Computed values

According to HSE06 on r2SCAN geometries, a Zn atom (bonded to 4 O and 1 H; to 4 O without the defect; 1.99 Å from the defect) at interstitial H (charge -1; as H on metal; nearest metals In at 1.8 Å, Zn at 2.0 Å, Ga at 2.9 Å, Ga at 3.0 Å and Ga at 3.2 Å) in InGaZnO4 in the amorphous state (remark: such values missed their lab check; a learned potential made the glass; usually not the lowest form at this charge; includes a lasting rearrangement of the glass) has a ⁶⁷Zn quadrupole coupling constant (C_Q) of 22.5 MHz.

According to transition-state theory on HSE06-D3(BJ)//r2SCAN+rVV10, the reaction [C2H3O2]* + Ru(PhEt)(Et-chd) → [C2H3O2]Ru(PhEt)* + Et-chd (Ru(PhEt)(Et-chd) = (1-ethyl-1,4-cyclohexadiene)(ethylbenzene)ruthenium) at a full inhibitor layer of acetic acid (bound by AcOH + OH* → C2H3O2* + H2O; 3.4 per nm²) on amorphous SiO2 with 4.1×10¹⁴ OH/cm² (at a gas pressure of 10 Pa, in a 1.45 nm² simulation cell) (remark: not checked against measurements; from a constrained structure, not a true saddle; one patch of a glass that a learned potential made; the products lie above the transition state; the slab has a lower form; with estimated vibrations) has an Arrhenius Ea of the reaction from the adsorbed state at 250 °C of 2.47 eV, a base-10 logarithm of the unimolecular rate constant from the adsorbed state in s⁻¹ at 250 °C of -10.8 and a log10 of the probability of reaction per gas-surface collision at 250 °C of -23.3.